{"compound": "adsorbed Ru atom on B-covered Ru(0001) (B coverage 23.6 nm⁻²)", "system": "lateral cell area: 1.02 nm²", "method": "r2SCAN+rVV10//rev-vdW-DF2", "remark": "the same calculation in rev-vdW-DF2 missed its lab check on clean surfaces; the layer has a lower arrangement that the search missed; the search may have missed a lower arrangement of the layer", "formation energy with solid elemental Ru as reference [eV]": -0.32, "coverage-induced change in adsorption energy from the clean surface (positive if weaker) [eV]": -1.69}